Calculated properties

According to r2SCAN+rVV10, Ti4CoZn3 (P4/mmm) has an atomic volume of 14 Å3/atom.
According to DFT-PBEsol, Li2ThAs2 (P-3m1) has a hole eff. mass (directional harmonic avg.) of 0.411 mₑ, a Hill-averaged shear modulus G_H of 35.78 GPa, an E_VRH of 88.37 GPa, an elastic stiffness coefficient c11 of 114.3 GPa and an elastic stiffness coefficient c12 of 27.11 GPa.
According to MVS, Ti4TaAl5 (P4/mmm) has a DOS within ~0.2 eV of E_F of 0.741 states/eV per atom.
According to PET-OMat-S (machine-learned potential), hexagonal BaCo2Si (P63/mmc) (biaxially strained by -1.2% in the (0001) plane) has an atomic volume of 20 Å3/atom.
According to DFT-PBEsol, orthorhombic Au2Cu (Fmmm) (ordered, space group I4/mmm) (remark: doubtful: two programs disagree under PBEsol) has an optical reflectivity at a wavelength of 589 nm of 63.44 %, an index of refraction n for 589 nm light of 1.390 and an index of refraction n for 193 nm light of 1.475.
At the DFT-PBEsol level, rhombohedral MgAgPt3Si (R3m) shows a DOS within ~0.2 eV of E_F of 0.283 states/eV per atom.
At the DFT-PBEsol level, cubic Au2CuSn (Fm-3m) shows a DOS within ~0.2 eV of E_F of 0.266 states/eV per atom and a mean Fermi speed of 9.345 10⁵ m/s.
According to DFT-PBEsol, trigonal SnPbMg2Se2Te2 (P3m1) (biaxially strained by -3% in the (0001) plane) has an electron effective mass m* of 0.38 mₑ.